Relaxed structures from a DFT study of these cases:
- a 2-atom Sb cluster on 4H-SiC(0001), with one H on each top Si atom
- a single Sb adatom on 4H-SiC(0001), with one H on each top Si atom
- a 3-atom Sb cluster on 4H-SiC(0001), with one H on each top Si atom
- a 4-atom Sb cluster on 4H-SiC(0001), with one H on each top Si atom
- a 5-atom Sb cluster on 4H-SiC(0001), with one H on each top Si atom
- a 6-atom Sb cluster on 4H-SiC(0001), with one H on each top Si atom

They can include metastable forms and reference structures, such as a clean host or a free molecule. Learned potentials proposed many of the starting structures, and made any amorphous part.

A slab (C48H24Sb3Si48, net moment 1 μB), relaxed in r2SCAN+rVV10 with the first 36 atoms held:
123
Lattice="10.6518 0 0 -5.3259 9.2248 0 0 0 29.3" pbc="T T F"
H 0 0 2
H 5.326 0 2
H 2.663 1.537 2
H 7.989 1.537 2
H 0 3.075 2
H 5.326 3.075 2
H -2.663 4.612 2
H 2.663 4.612 2
H 0 6.15 2
H 5.326 6.15 2
H -2.663 7.687 2
H 2.663 7.687 2
C 0 0 3.098
C 5.326 0 3.098
C 2.663 1.537 3.098
C 7.989 1.537 3.098
C 0 3.075 3.098
C 5.326 3.075 3.098
C -2.663 4.612 3.098
C 2.663 4.612 3.098
C 0 6.15 3.098
C 5.326 6.15 3.098
C -2.663 7.687 3.098
C 2.663 7.687 3.098
Si 3.551 0 3.729
Si 8.876 0 3.729
Si 0.888 1.537 3.729
Si 6.214 1.537 3.729
Si -1.775 3.075 3.729
Si 3.551 3.075 3.729
Si 0.888 4.612 3.729
Si 6.214 4.612 3.729
Si -1.775 6.15 3.729
Si 3.551 6.15 3.729
Si -4.438 7.687 3.729
Si 0.888 7.687 3.729
C 3.551 0 5.617
C 8.876 0 5.617
C 0.888 1.537 5.617
C 6.214 1.537 5.617
C -1.776 3.075 5.617
C 3.551 3.075 5.617
C 0.888 4.612 5.617
C 6.214 4.612 5.617
C -1.775 6.15 5.617
C 3.551 6.15 5.617
C -4.438 7.687 5.617
C 0.888 7.687 5.617
Si 0 0 6.245
Si 5.326 0 6.246
Si 2.663 1.537 6.245
Si 7.989 1.537 6.246
Si 0 3.074 6.245
Si 5.326 3.075 6.245
Si -2.663 4.612 6.245
Si 2.663 4.612 6.245
Si 0 6.149 6.245
Si 5.326 6.15 6.245
Si -2.663 7.687 6.245
Si 2.663 7.687 6.245
C -0.001 0 8.129
C 5.326 -0.001 8.129
C 2.663 1.537 8.128
C 7.988 1.537 8.13
C -0.001 3.074 8.128
C 5.326 3.074 8.129
C -2.663 4.612 8.129
C 2.663 4.612 8.128
C -0.001 6.149 8.128
C 5.325 6.15 8.128
C -2.663 7.687 8.128
C 2.663 7.687 8.129
Si 1.775 -0.001 8.763
Si 7.101 -0.001 8.765
Si -0.888 1.537 8.765
Si 4.438 1.537 8.764
Si 1.775 3.074 8.762
Si 7.101 3.075 8.764
Si -0.888 4.612 8.763
Si 4.438 4.612 8.762
Si -3.551 6.149 8.763
Si 1.775 6.15 8.762
Si -0.888 7.687 8.763
Si 4.438 7.687 8.764
C 1.775 -0.001 10.655
C 7.101 -0.001 10.659
C -0.888 1.538 10.658
C 4.438 1.537 10.656
C 1.775 3.075 10.652
C 7.1 3.075 10.657
C -0.887 4.612 10.655
C 4.438 4.613 10.654
C -3.551 6.149 10.654
C 1.774 6.15 10.653
C -0.889 7.687 10.655
C 4.438 7.687 10.656
Si 0 0 11.273
Si 2.662 1.538 11.269
Si 7.988 1.538 11.275
Si 0.001 3.075 11.273
Si 5.324 3.076 11.273
Si -2.663 4.613 11.271
Si 2.662 4.612 11.266
Si 0 6.15 11.272
Si 5.326 6.15 11.272
Si -2.664 7.687 11.271
Si 2.663 7.686 11.273
Si -0.001 9.224 11.273
H 2.661 1.541 12.76
H 7.984 1.54 12.767
H 0.005 3.076 12.763
H 5.32 3.078 12.764
H -2.655 4.618 12.76
H 2.661 4.613 12.757
H 0.001 6.15 12.762
H 5.325 6.149 12.762
H -2.666 7.684 12.761
H 2.666 7.676 12.765
H -5.324 9.224 12.764
H -0.003 9.221 12.764
Sb 3.961 4.448 15.633
Sb 4.076 1.585 15.653
Sb 5.951 3.1 16.876

A slab (C48H24Sb3Si48, net moment 1 μB), relaxed in r2SCAN+rVV10 with the first 36 atoms held:
123
Lattice="10.6518 0 0 -5.3259 9.2248 0 0 0 29.3" pbc="T T F"
H 0 0 2
H 5.326 0 2
H 2.663 1.537 2
H 7.989 1.537 2
H 0 3.075 2
H 5.326 3.075 2
H -2.663 4.612 2
H 2.663 4.612 2
H 0 6.15 2
H 5.326 6.15 2
H -2.663 7.687 2
H 2.663 7.687 2
C 0 0 3.098
C 5.326 0 3.098
C 2.663 1.537 3.098
C 7.989 1.537 3.098
C 0 3.075 3.098
C 5.326 3.075 3.098
C -2.663 4.612 3.098
C 2.663 4.612 3.098
C 0 6.15 3.098
C 5.326 6.15 3.098
C -2.663 7.687 3.098
C 2.663 7.687 3.098
Si 3.551 0 3.729
Si 8.876 0 3.729
Si 0.888 1.537 3.729
Si 6.214 1.537 3.729
Si -1.775 3.075 3.729
Si 3.551 3.075 3.729
Si 0.888 4.612 3.729
Si 6.214 4.612 3.729
Si -1.775 6.15 3.729
Si 3.551 6.15 3.729
Si -4.438 7.687 3.729
Si 0.888 7.687 3.729
C 8.877 -0.001 5.616
C 0.888 1.536 5.617
C 6.214 1.536 5.617
C -1.776 3.074 5.617
C 3.551 3.074 5.616
C 0.888 4.612 5.616
C 6.214 4.611 5.617
C -1.776 6.149 5.617
C 3.551 6.149 5.616
C -4.438 7.686 5.617
C 0.888 7.686 5.617
C -1.775 9.224 5.617
Si 2.663 1.536 6.245
Si 7.989 1.536 6.245
Si -0.001 3.073 6.245
Si 5.326 3.073 6.245
Si 2.663 4.611 6.244
Si 7.988 4.611 6.245
Si -0.001 6.148 6.245
Si 5.326 6.148 6.245
Si -2.663 7.686 6.245
Si 2.663 7.686 6.245
Si -0.001 9.223 6.245
Si 5.326 9.223 6.245
C 2.662 1.535 8.128
C 7.988 1.535 8.128
C -0.001 3.072 8.127
C 5.325 3.072 8.128
C 2.662 4.61 8.127
C 7.988 4.61 8.129
C -0.001 6.147 8.128
C 5.325 6.147 8.128
C -2.664 7.685 8.129
C 2.662 7.685 8.128
C -0.001 9.222 8.128
C 5.325 9.222 8.128
Si 4.437 1.534 8.764
Si 9.763 1.535 8.763
Si 1.774 3.071 8.762
Si 7.1 3.071 8.763
Si -0.889 4.609 8.763
Si 4.437 4.609 8.762
Si 1.774 6.147 8.761
Si 7.1 6.147 8.764
Si -0.889 7.684 8.764
Si 4.437 7.684 8.763
Si -3.552 9.222 8.764
Si 1.774 9.222 8.763
C 4.437 1.534 10.655
C 9.763 1.535 10.655
C 1.774 3.072 10.653
C 7.1 3.072 10.656
C -0.888 4.61 10.655
C 4.437 4.609 10.653
C 1.775 6.147 10.652
C 7.1 6.147 10.656
C -0.889 7.684 10.657
C 4.438 7.684 10.655
C -3.551 9.222 10.656
C 1.775 9.222 10.654
Si 2.662 1.536 11.272
Si 7.989 1.535 11.272
Si 0 3.073 11.271
Si 5.325 3.073 11.273
Si 2.662 4.611 11.266
Si 7.988 4.61 11.27
Si 0.001 6.147 11.272
Si 5.324 6.146 11.272
Si -2.664 7.685 11.273
Si 2.662 7.685 11.269
Si 0 9.223 11.272
Si 5.326 9.223 11.271
H -0.001 -0.001 12.762
H 2.662 1.54 12.763
H 7.99 1.53 12.763
H 0.002 3.073 12.762
H 5.323 3.074 12.763
H -2.658 4.607 12.76
H 2.665 4.611 12.759
H 0.006 6.145 12.763
H 5.319 6.143 12.765
H -2.667 7.684 12.764
H 2.659 7.681 12.761
H 0.001 9.223 12.762
Sb 4.243 7.66 15.619
Sb 3.589 4.877 15.728
Sb 5.819 5.869 16.895

A slab (C48H24Sb3Si48, net moment 1 μB), relaxed in PBEsol with the first 36 atoms held:
123
Lattice="10.6518 0 0 -5.3259 9.2248 0 0 0 29.3" pbc="T T F"
H 0 0 2
H 5.326 0 2
H 2.663 1.537 2
H 7.989 1.537 2
H 0 3.075 2
H 5.326 3.075 2
H -2.663 4.612 2
H 2.663 4.612 2
H 0 6.15 2
H 5.326 6.15 2
H -2.663 7.687 2
H 2.663 7.687 2
C 0 0 3.098
C 5.326 0 3.098
C 2.663 1.537 3.098
C 7.989 1.537 3.098
C 0 3.075 3.098
C 5.326 3.075 3.098
C -2.663 4.612 3.098
C 2.663 4.612 3.098
C 0 6.15 3.098
C 5.326 6.15 3.098
C -2.663 7.687 3.098
C 2.663 7.687 3.098
Si 3.551 0 3.729
Si 8.876 0 3.729
Si 0.888 1.537 3.729
Si 6.214 1.537 3.729
Si -1.775 3.075 3.729
Si 3.551 3.075 3.729
Si 0.888 4.612 3.729
Si 6.214 4.612 3.729
Si -1.775 6.15 3.729
Si 3.551 6.15 3.729
Si -4.438 7.687 3.729
Si 0.888 7.687 3.729
C 3.551 0 5.617
C 8.877 0 5.618
C 0.888 1.538 5.617
C 6.214 1.537 5.617
C -1.775 3.075 5.617
C 3.551 3.075 5.617
C 0.888 4.612 5.618
C 6.214 4.612 5.617
C -1.775 6.15 5.617
C 3.551 6.15 5.617
C -4.438 7.688 5.618
C 0.888 7.687 5.617
Si 0 0 6.247
Si 5.326 -0.001 6.247
Si 2.663 1.537 6.247
Si 7.989 1.537 6.247
Si 0 3.075 6.247
Si 5.327 3.075 6.247
Si -2.663 4.612 6.247
Si 2.664 4.612 6.247
Si 0 6.149 6.247
Si 5.326 6.15 6.247
Si -2.663 7.687 6.247
Si 2.663 7.687 6.247
C 0 0.001 8.132
C 5.326 -0.001 8.131
C 2.663 1.538 8.131
C 7.989 1.537 8.131
C 0.001 3.075 8.132
C 5.326 3.075 8.132
C -2.663 4.612 8.132
C 2.664 4.612 8.132
C 0 6.149 8.132
C 5.326 6.15 8.132
C -2.663 7.688 8.132
C 2.664 7.687 8.132
Si 1.776 0 8.767
Si -0.888 1.538 8.767
Si 4.439 1.537 8.766
Si 1.776 3.075 8.767
Si 7.102 3.075 8.767
Si -0.888 4.612 8.766
Si 4.439 4.612 8.767
Si -3.55 6.15 8.767
Si 1.776 6.149 8.767
Si -0.888 7.687 8.767
Si 4.439 7.688 8.767
Si 1.775 9.224 8.766
C 1.776 0.001 10.66
C 7.102 -0.001 10.658
C -0.887 1.538 10.66
C 4.439 1.538 10.659
C 1.776 3.075 10.659
C 7.102 3.075 10.66
C -0.887 4.612 10.659
C 4.439 4.612 10.66
C -3.55 6.15 10.66
C 1.776 6.149 10.661
C -0.888 7.687 10.66
C 4.439 7.688 10.661
Si 0.001 0.002 11.274
Si 5.327 0 11.276
Si 2.665 1.538 11.278
Si 7.988 1.536 11.278
Si 0.001 3.076 11.277
Si 5.327 3.074 11.276
Si -2.662 4.612 11.276
Si 2.664 4.612 11.278
Si 0 6.149 11.277
Si 5.326 6.15 11.276
Si -2.663 7.688 11.276
Si 2.663 7.688 11.276
H 0.002 0.003 12.783
H 5.328 0.002 12.779
H 2.661 1.541 12.783
H 7.99 1.537 12.782
H 0.005 3.083 12.784
H 5.326 3.074 12.78
H -2.658 4.609 12.781
H 2.66 4.604 12.783
H 0 6.146 12.781
H 5.326 6.151 12.78
H -2.666 7.689 12.78
H 2.664 7.69 12.78
Sb -1.462 2.867 15.538
Sb 1.392 2.879 15.544
Sb -0.032 0.6 15.797

A slab (C48H24Sb3Si48, net moment 1 μB), relaxed in rev-vdW-DF2 with the first 36 atoms held:
123
Lattice="10.6518 0 0 -5.3259 9.2248 0 0 0 29.3" pbc="T T F"
H 0 0 2
H 5.326 0 2
H 2.663 1.537 2
H 7.989 1.537 2
H 0 3.075 2
H 5.326 3.075 2
H -2.663 4.612 2
H 2.663 4.612 2
H 0 6.15 2
H 5.326 6.15 2
H -2.663 7.687 2
H 2.663 7.687 2
C 0 0 3.098
C 5.326 0 3.098
C 2.663 1.537 3.098
C 7.989 1.537 3.098
C 0 3.075 3.098
C 5.326 3.075 3.098
C -2.663 4.612 3.098
C 2.663 4.612 3.098
C 0 6.15 3.098
C 5.326 6.15 3.098
C -2.663 7.687 3.098
C 2.663 7.687 3.098
Si 3.551 0 3.729
Si 8.876 0 3.729
Si 0.888 1.537 3.729
Si 6.214 1.537 3.729
Si -1.775 3.075 3.729
Si 3.551 3.075 3.729
Si 0.888 4.612 3.729
Si 6.214 4.612 3.729
Si -1.775 6.15 3.729
Si 3.551 6.15 3.729
Si -4.438 7.687 3.729
Si 0.888 7.687 3.729
C 3.551 0 5.624
C 8.876 0 5.624
C 0.888 1.538 5.624
C 6.213 1.537 5.624
C -1.775 3.075 5.624
C 3.551 3.075 5.624
C 0.888 4.612 5.624
C 6.214 4.612 5.624
C -1.775 6.15 5.624
C 3.551 6.15 5.624
C -4.438 7.688 5.625
C 0.888 7.687 5.624
Si 0 0 6.259
Si 5.326 -0.001 6.259
Si 2.663 1.537 6.259
Si 7.989 1.537 6.259
Si 0 3.075 6.259
Si 5.327 3.075 6.259
Si -2.663 4.612 6.259
Si 2.664 4.612 6.259
Si 0 6.15 6.259
Si 5.327 6.15 6.259
Si -2.663 7.687 6.259
Si 2.663 7.687 6.259
C 0 0 8.149
C 2.664 1.538 8.149
C 7.988 1.536 8.149
C 0.001 3.075 8.149
C 5.326 3.075 8.149
C -2.663 4.612 8.149
C 2.664 4.613 8.15
C 0.001 6.15 8.15
C 5.326 6.15 8.15
C -2.663 7.688 8.15
C 2.663 7.686 8.149
C 0 9.224 8.149
Si 1.776 0 8.788
Si -0.888 1.538 8.788
Si 4.439 1.537 8.789
Si 1.776 3.075 8.789
Si 7.102 3.074 8.789
Si -0.888 4.613 8.788
Si 4.439 4.612 8.79
Si -3.55 6.15 8.789
Si 1.775 6.149 8.79
Si -0.888 7.686 8.79
Si 4.438 7.687 8.789
Si 1.775 9.223 8.788
C 1.776 0 10.687
C -0.888 1.538 10.687
C 4.44 1.538 10.687
C 1.778 3.075 10.687
C 7.102 3.075 10.689
C -0.887 4.613 10.687
C 4.439 4.612 10.69
C 1.776 6.149 10.69
C -3.551 6.151 10.689
C -0.888 7.687 10.691
C 4.439 7.687 10.689
C 1.775 9.223 10.687
Si 0.001 0.001 11.308
Si 5.327 0 11.312
Si 2.665 1.537 11.312
Si 7.988 1.535 11.311
Si 0.001 3.076 11.308
Si 5.327 3.074 11.313
Si -2.662 4.613 11.311
Si 2.664 4.612 11.313
Si 0 6.149 11.313
Si 5.326 6.15 11.313
Si -2.663 7.688 11.313
Si 2.663 7.688 11.313
H 5.328 0.003 12.813
H 2.667 1.535 12.812
H 7.985 1.531 12.812
H 0.004 3.085 12.809
H 5.326 3.074 12.814
H -2.662 4.615 12.812
H 2.664 4.611 12.814
H 0 6.145 12.814
H 5.326 6.151 12.814
H -2.666 7.69 12.814
H 2.665 7.69 12.814
H -5.324 9.222 12.811
Sb -1.476 2.883 15.65
Sb 1.406 2.895 15.656
Sb -0.032 0.599 15.885

A slab (C48H24Sb3Si48, net moment 1 μB), relaxed in PBEsol with the first 36 atoms held:
123
Lattice="10.6518 0 0 -5.3259 9.2248 0 0 0 29.3" pbc="T T F"
H 0 0 2
H 5.326 0 2
H 2.663 1.537 2
H 7.989 1.537 2
H 0 3.075 2
H 5.326 3.075 2
H -2.663 4.612 2
H 2.663 4.612 2
H 0 6.15 2
H 5.326 6.15 2
H -2.663 7.687 2
H 2.663 7.687 2
C 0 0 3.098
C 5.326 0 3.098
C 2.663 1.537 3.098
C 7.989 1.537 3.098
C 0 3.075 3.098
C 5.326 3.075 3.098
C -2.663 4.612 3.098
C 2.663 4.612 3.098
C 0 6.15 3.098
C 5.326 6.15 3.098
C -2.663 7.687 3.098
C 2.663 7.687 3.098
Si 3.551 0 3.729
Si 8.876 0 3.729
Si 0.888 1.537 3.729
Si 6.214 1.537 3.729
Si -1.775 3.075 3.729
Si 3.551 3.075 3.729
Si 0.888 4.612 3.729
Si 6.214 4.612 3.729
Si -1.775 6.15 3.729
Si 3.551 6.15 3.729
Si -4.438 7.687 3.729
Si 0.888 7.687 3.729
C 3.55 0 5.617
C 8.876 0 5.618
C 0.887 1.538 5.617
C 6.213 1.537 5.617
C -1.776 3.075 5.618
C 3.55 3.075 5.617
C 0.887 4.612 5.617
C 6.213 4.612 5.617
C -1.776 6.15 5.617
C 3.55 6.15 5.617
C -4.439 7.688 5.617
C 0.887 7.687 5.617
Si -0.001 0 6.247
Si 5.326 0 6.247
Si 2.662 1.537 6.247
Si 7.988 1.538 6.247
Si -0.001 3.075 6.247
Si 5.325 3.075 6.247
Si -2.664 4.612 6.248
Si 2.662 4.612 6.247
Si -0.001 6.15 6.247
Si 5.326 6.15 6.247
Si -2.664 7.687 6.247
Si 2.662 7.688 6.247
C 5.325 0 8.132
C 10.65 0 8.132
C 2.662 1.538 8.131
C 7.988 1.538 8.133
C -0.002 3.075 8.133
C 5.325 3.075 8.131
C 2.662 4.613 8.131
C 7.987 4.613 8.133
C -0.002 6.15 8.132
C 5.325 6.15 8.132
C -2.664 7.687 8.132
C 2.662 7.688 8.132
Si 1.774 0 8.767
Si 7.1 0 8.767
Si 4.437 1.537 8.765
Si 9.763 1.538 8.768
Si 1.774 3.075 8.766
Si 7.1 3.075 8.767
Si -0.889 4.613 8.768
Si 4.437 4.613 8.766
Si 1.774 6.15 8.766
Si 7.1 6.15 8.768
Si -0.889 7.687 8.767
Si 4.437 7.688 8.767
C 1.773 0 10.659
C 7.1 0 10.662
C 4.435 1.537 10.658
C 9.763 1.538 10.662
C 1.773 3.075 10.659
C 7.1 3.075 10.661
C -0.89 4.613 10.662
C 4.435 4.613 10.658
C 1.773 6.151 10.659
C 7.1 6.151 10.663
C -0.89 7.687 10.66
C 4.436 7.688 10.66
Si 5.324 0 11.275
Si 10.651 0 11.277
Si 2.661 1.538 11.276
Si 7.987 1.538 11.278
Si -0.001 3.075 11.277
Si 5.323 3.075 11.274
Si 2.66 4.613 11.275
Si 7.986 4.613 11.279
Si -0.002 6.151 11.277
Si 5.323 6.15 11.277
Si -2.665 7.689 11.279
Si 2.661 7.687 11.277
H 5.321 0.007 12.781
H 2.665 1.538 12.782
H 7.988 1.542 12.782
H -0.001 3.076 12.781
H 5.314 3.072 12.782
H 2.662 4.615 12.782
H 7.981 4.609 12.783
H 5.319 6.143 12.783
H -0.002 6.152 12.78
H -2.662 7.693 12.783
H 2.661 7.688 12.781
H 5.324 9.223 12.78
Sb 4.523 1.553 15.425
Sb 4.441 4.406 15.415
Sb 6.477 3.04 16.538

A slab (C48H24Sb3Si48, net moment 1 μB), relaxed in rev-vdW-DF2 with the first 36 atoms held:
123
Lattice="10.6518 0 0 -5.3259 9.2248 0 0 0 29.3" pbc="T T F"
H 0 0 2
H 5.326 0 2
H 2.663 1.537 2
H 7.989 1.537 2
H 0 3.075 2
H 5.326 3.075 2
H -2.663 4.612 2
H 2.663 4.612 2
H 0 6.15 2
H 5.326 6.15 2
H -2.663 7.687 2
H 2.663 7.687 2
C 0 0 3.098
C 5.326 0 3.098
C 2.663 1.537 3.098
C 7.989 1.537 3.098
C 0 3.075 3.098
C 5.326 3.075 3.098
C -2.663 4.612 3.098
C 2.663 4.612 3.098
C 0 6.15 3.098
C 5.326 6.15 3.098
C -2.663 7.687 3.098
C 2.663 7.687 3.098
Si 3.551 0 3.729
Si 8.876 0 3.729
Si 0.888 1.537 3.729
Si 6.214 1.537 3.729
Si -1.775 3.075 3.729
Si 3.551 3.075 3.729
Si 0.888 4.612 3.729
Si 6.214 4.612 3.729
Si -1.775 6.15 3.729
Si 3.551 6.15 3.729
Si -4.438 7.687 3.729
Si 0.888 7.687 3.729
C 3.551 0 5.624
C 8.876 0 5.624
C 0.887 1.537 5.624
C 6.214 1.537 5.624
C -1.776 3.075 5.624
C 3.551 3.075 5.624
C 0.887 4.612 5.624
C 6.213 4.612 5.624
C -1.776 6.15 5.624
C 3.55 6.15 5.624
C -4.439 7.687 5.624
C 0.887 7.687 5.624
Si -0.001 0 6.259
Si 5.326 0 6.259
Si 2.663 1.537 6.259
Si 7.989 1.537 6.259
Si -0.001 3.075 6.26
Si 5.326 3.075 6.259
Si -2.663 4.612 6.26
Si 2.663 4.612 6.259
Si 0 6.149 6.259
Si 5.326 6.15 6.259
Si -2.663 7.687 6.259
Si 2.663 7.687 6.259
C -0.001 0 8.15
C 5.326 0 8.15
C 2.662 1.537 8.149
C 7.989 1.537 8.15
C 5.325 3.075 8.15
C 2.662 4.613 8.149
C -0.001 6.149 8.15
C -2.664 7.687 8.149
C 2.662 7.687 8.149
C -0.001 3.075 8.15
C -2.663 4.613 8.15
C 5.326 6.15 8.15
Si 1.774 0 8.789
Si 7.101 0 8.79
Si -0.888 1.537 8.791
Si 4.437 1.537 8.789
Si 1.774 3.075 8.789
Si 7.101 3.075 8.789
Si -0.889 4.612 8.791
Si 4.437 4.613 8.789
Si -3.551 6.15 8.79
Si 1.774 6.15 8.789
Si -0.889 7.687 8.789
Si 4.437 7.687 8.789
C 1.774 0 10.688
C 7.101 0 10.69
C -0.888 1.538 10.692
C 4.436 1.536 10.688
C 1.774 3.075 10.687
C 7.101 3.075 10.688
C -0.889 4.612 10.692
C 4.436 4.613 10.688
C -3.551 6.151 10.691
C 1.774 6.15 10.688
C -0.889 7.686 10.688
C 4.437 7.688 10.689
Si 0 -0.001 11.313
Si 2.661 1.538 11.311
Si 7.987 1.538 11.313
Si 0.001 3.075 11.314
Si 5.325 3.075 11.308
Si 2.66 4.612 11.312
Si 7.987 4.612 11.314
Si 0 6.151 11.313
Si 5.325 6.151 11.312
Si -2.664 7.689 11.314
Si 2.662 7.686 11.313
Si -0.001 9.223 11.31
H 2.656 1.538 12.811
H 7.986 1.541 12.814
H 0.003 3.075 12.815
H 5.327 3.074 12.808
H 2.657 4.61 12.812
H 7.982 4.61 12.815
H 0 6.153 12.814
H 5.325 6.152 12.813
H -2.661 7.693 12.816
H 2.662 7.687 12.815
H 0.001 9.222 12.811
H 5.326 9.222 12.814
Sb 4.533 1.573 15.589
Sb 4.452 4.456 15.586
Sb 6.587 3.074 16.548

A slab (C48H24Sb4Si48), relaxed in r2SCAN+rVV10 with the first 36 atoms held:
124
Lattice="10.6518 0 0 -5.3259 9.2248 0 0 0 29.3" pbc="T T F"
H 0 0 2
H 5.326 0 2
H 2.663 1.537 2
H 7.989 1.537 2
H 0 3.075 2
H 5.326 3.075 2
H -2.663 4.612 2
H 2.663 4.612 2
H 0 6.15 2
H 5.326 6.15 2
H -2.663 7.687 2
H 2.663 7.687 2
C 0 0 3.098
C 5.326 0 3.098
C 2.663 1.537 3.098
C 7.989 1.537 3.098
C 0 3.075 3.098
C 5.326 3.075 3.098
C -2.663 4.612 3.098
C 2.663 4.612 3.098
C 0 6.15 3.098
C 5.326 6.15 3.098
C -2.663 7.687 3.098
C 2.663 7.687 3.098
Si 3.551 0 3.729
Si 8.876 0 3.729
Si 0.888 1.537 3.729
Si 6.214 1.537 3.729
Si -1.775 3.075 3.729
Si 3.551 3.075 3.729
Si 0.888 4.612 3.729
Si 6.214 4.612 3.729
Si -1.775 6.15 3.729
Si 3.551 6.15 3.729
Si -4.438 7.687 3.729
Si 0.888 7.687 3.729
C 8.876 -0.001 5.617
C 0.888 1.536 5.617
C 6.213 1.537 5.617
C -1.776 3.074 5.617
C 3.551 3.074 5.617
C 0.888 4.612 5.617
C 6.213 4.612 5.617
C -1.775 6.149 5.617
C 3.551 6.15 5.617
C -4.438 7.686 5.617
C 0.888 7.687 5.617
C -1.775 9.224 5.617
Si 2.663 1.536 6.245
Si 7.988 1.536 6.245
Si 0 3.073 6.244
Si 5.325 3.074 6.245
Si 2.663 4.611 6.245
Si 7.988 4.611 6.245
Si 0 6.149 6.245
Si 5.325 6.148 6.245
Si -2.663 7.686 6.245
Si 2.662 7.686 6.245
Si 0 9.223 6.245
Si 5.326 9.223 6.245
C 2.663 1.535 8.128
C 7.987 1.536 8.128
C -0.001 3.073 8.127
C 5.325 3.073 8.129
C 2.662 4.611 8.128
C 7.988 4.611 8.128
C -0.001 6.148 8.128
C 5.325 6.148 8.129
C -2.663 7.685 8.129
C 2.662 7.685 8.129
C -0.001 9.223 8.129
C 5.326 9.222 8.128
Si 4.437 1.535 8.763
Si 9.763 1.534 8.76
Si 1.775 3.072 8.761
Si 7.1 3.072 8.763
Si -0.889 4.61 8.761
Si 4.437 4.61 8.764
Si 1.774 6.147 8.763
Si 7.1 6.147 8.763
Si -0.888 7.685 8.764
Si 4.437 7.685 8.763
Si -3.552 9.222 8.763
Si 1.774 9.223 8.764
C 4.438 1.536 10.656
C 9.763 1.535 10.65
C 1.776 3.073 10.65
C 7.101 3.073 10.655
C -0.889 4.611 10.651
C 4.437 4.611 10.657
C 1.774 6.147 10.656
C 7.101 6.148 10.656
C -0.888 7.685 10.656
C 4.438 7.686 10.656
C -3.551 9.223 10.655
C 1.775 9.224 10.657
Si -0.001 0 11.27
Si 2.662 1.537 11.269
Si 7.99 1.537 11.272
Si 0 3.073 11.263
Si 5.326 3.074 11.272
Si -2.662 4.611 11.27
Si 2.661 4.609 11.272
Si -0.001 6.147 11.271
Si 5.325 6.149 11.272
Si -2.663 7.686 11.272
Si 2.662 7.686 11.272
Si -0.001 9.224 11.272
H -0.001 0.003 12.761
H 2.66 1.539 12.761
H 7.996 1.54 12.764
H 0 3.073 12.75
H 5.326 3.073 12.763
H -2.66 4.61 12.761
H 2.656 4.605 12.764
H -0.002 6.144 12.762
H 5.326 6.149 12.763
H -2.664 7.686 12.763
H 2.662 7.685 12.763
H -0.002 9.223 12.763
Sb 0.78 1.904 15.74
Sb -0.778 4.25 15.728
Sb -1.168 2.309 17.743
Sb 1.18 3.87 17.728

A slab (C48H24Sb4Si48), relaxed in r2SCAN+rVV10 with the first 36 atoms held:
124
Lattice="10.6518 0 0 -5.3259 9.2248 0 0 0 29.3" pbc="T T F"
H 0 0 2
H 5.326 0 2
H 2.663 1.537 2
H 7.989 1.537 2
H 0 3.075 2
H 5.326 3.075 2
H -2.663 4.612 2
H 2.663 4.612 2
H 0 6.15 2
H 5.326 6.15 2
H -2.663 7.687 2
H 2.663 7.687 2
C 0 0 3.098
C 5.326 0 3.098
C 2.663 1.537 3.098
C 7.989 1.537 3.098
C 0 3.075 3.098
C 5.326 3.075 3.098
C -2.663 4.612 3.098
C 2.663 4.612 3.098
C 0 6.15 3.098
C 5.326 6.15 3.098
C -2.663 7.687 3.098
C 2.663 7.687 3.098
Si 3.551 0 3.729
Si 8.876 0 3.729
Si 0.888 1.537 3.729
Si 6.214 1.537 3.729
Si -1.775 3.075 3.729
Si 3.551 3.075 3.729
Si 0.888 4.612 3.729
Si 6.214 4.612 3.729
Si -1.775 6.15 3.729
Si 3.551 6.15 3.729
Si -4.438 7.687 3.729
Si 0.888 7.687 3.729
C 3.55 0 5.617
C 8.876 0 5.617
C 0.887 1.538 5.617
C 6.213 1.537 5.617
C -1.776 3.075 5.617
C 3.551 3.075 5.617
C 0.888 4.612 5.617
C 6.214 4.612 5.617
C -1.775 6.15 5.617
C 3.551 6.15 5.617
C -4.439 7.687 5.617
C 0.888 7.687 5.617
Si 0 0 6.245
Si 5.326 0 6.245
Si 2.663 1.538 6.245
Si 7.989 1.538 6.246
Si 0 3.075 6.245
Si 5.326 3.075 6.245
Si -2.663 4.612 6.246
Si 2.663 4.612 6.245
Si 0 6.15 6.245
Si 5.326 6.15 6.245
Si -2.663 7.687 6.245
Si 2.663 7.687 6.245
C -0.001 0.001 8.128
C 5.326 0 8.128
C 2.662 1.538 8.128
C 7.988 1.538 8.129
C -0.001 3.075 8.129
C 5.326 3.075 8.129
C -2.663 4.612 8.13
C 2.663 4.613 8.128
C 5.326 6.15 8.129
C 0 6.15 8.129
C -2.664 7.687 8.129
C 2.663 7.688 8.129
Si 1.774 0 8.762
Si 7.101 0 8.764
Si -0.888 1.538 8.764
Si 4.438 1.538 8.762
Si 1.774 3.076 8.761
Si 7.101 3.075 8.765
Si -0.888 4.613 8.765
Si 4.438 4.612 8.764
Si -3.551 6.15 8.765
Si 1.775 6.15 8.763
Si -0.888 7.687 8.763
Si 4.439 7.688 8.762
C 1.774 0 10.653
C 7.1 0 10.656
C -0.888 1.538 10.657
C 4.437 1.538 10.652
C 1.774 3.077 10.652
C 7.1 3.075 10.658
C -0.888 4.613 10.658
C 4.438 4.612 10.657
C 1.775 6.15 10.655
C -3.551 6.15 10.657
C -0.889 7.688 10.655
C 4.439 7.688 10.653
Si 0 0 11.272
Si 5.324 0.001 11.272
Si 2.661 1.539 11.264
Si 7.988 1.537 11.275
Si 0 3.076 11.273
Si 5.324 3.074 11.274
Si -2.663 4.613 11.275
Si 2.662 4.612 11.272
Si 0 6.151 11.273
Si 5.325 6.15 11.273
Si -2.664 7.689 11.273
Si 2.664 7.687 11.268
H 5.318 0.005 12.763
H 2.661 1.543 12.754
H 7.986 1.535 12.767
H 0.004 3.075 12.764
H 5.32 3.071 12.766
H -2.663 4.613 12.766
H 2.66 4.611 12.763
H 0 6.153 12.764
H 5.324 6.152 12.763
H -2.663 7.693 12.765
H 2.671 7.683 12.758
H -5.326 9.223 12.764
Sb 1.428 8.299 15.606
Sb 3.427 0.922 15.655
Sb 6.02 1.657 16.285
Sb -1.154 7.552 16.273
